- Mo3IrBiO12 [#14]: DFT-r2SCAN (remark: with spin-orbit coupling) decomposition energy (negative if stable) 42 meV/atom
- AlLaCaSi [#38]: DFT-r2SCAN decomposition energy (negative if stable) 54 meV/atom, N(E_F) 0.43 per eV per atom
- In17Li3N18 [#6]: DFT-r2SCAN decomposition energy (negative if stable) 20 meV/atom
- Na8Mg9Al6SiP16 [P1]: DFT-r2SCAN decomposition energy (negative if stable) -3 meV/atom, E_coh 3.38 eV per atom
- YBiSc2(BO3)4 [P1]: DFT-r2SCAN decomposition energy (negative if stable) 24 meV/atom
- SrO2 [I4/mmm]: r²SCAN+rVV10 decomposition energy (negative if stable) -112 meV/atom
- Be8Zn2Se7S3 [#1]: r²SCAN+rVV10 decomposition energy (negative if stable) 26 meV/atom
- titanium monoxide [#148]: DFT-r2SCAN decomposition energy (negative if stable) 83 meV/atom, N(E_F) 0.46 per eV per atom